Q: What does r2SCAN meta-GGA give for magnesium silicon arsenide (space group Pna21)?
A: The E_compound − E_competing phases is -18 meV/atom.

Q: What does r²SCAN+rVV10 give for MgAlBiTe (space group R3m) (remark: with spin-orbit coupling)?
A: The E_compound − E_competing phases is 73 meV/atom.

Q: What does HSE06+D3 give for astatine bromide (space group Pnma) (remark: with spin-orbit coupling)?
A: The E_compound − E_competing phases is 55 meV/atom.

Q: What does r²SCAN+rVV10 give for HgMo2Te2Se2 (space group P-3m1) (remark: with spin-orbit coupling)?
A: The E_compound − E_competing phases is 51 meV/atom.

Q: What does r²SCAN+rVV10 give for CsSbTe4 (space group P-1)?
A: The E_compound − E_competing phases is 60 meV/atom.

Q: What does r²SCAN+U give for CuRuO2 (space group P21/m)?
A: The E_compound − E_competing phases is 112 meV/atom.

Task: estimate the r²SCAN+D4 result for TaGe2P4 (space group R3m).
Answer: E_compound − E_competing phases 98 meV/atom and D(E_F) 0.33 per eV per atom

Task: estimate the r2SCAN meta-GGA result for LuWC2 (space group R-3m) (remark: with spin-orbit coupling).
Answer: E_compound − E_competing phases 53 meV/atom

Task: estimate the r²SCAN+U result for FeNbO4 (space group Pbcn).
Answer: E_compound − E_competing phases 11 meV/atom

Q: What does r2SCAN meta-GGA give for Y2ThRu6 (space group C2/c)?
A: The E_compound − E_competing phases is 23 meV/atom.

Q: What does r²SCAN+rVV10 give for HgGa2Se2 (space group P-6m2) (remark: with spin-orbit coupling)?
A: The E_compound − E_competing phases is 57 meV/atom.

Task: estimate the r²SCAN+rVV10 result for HgSe7 (space group P3121).
Answer: E_compound − E_competing phases 16 meV/atom

Q: What does r2SCAN meta-GGA give for NaCl-type americium(II) oxide (remark: with spin-orbit coupling)?
A: The E_compound − E_competing phases is 43 meV/atom.

Q: What does r²SCANh give for Rb4NaLu3Ta2O12 (space group P21)?
A: The E_compound − E_competing phases is 35 meV/atom.

Q: What does r2SCAN meta-GGA give for CaHf2N3 (space group C2/m)?
A: The E_compound − E_competing phases is 20 meV/atom and the D(E_F) is 0.18 per eV per atom.

Task: estimate the r²SCAN+U result for Bi2MnTiO6 (space group Pc) (remark: with spin-orbit coupling).
Answer: E_compound − E_competing phases 34 meV/atom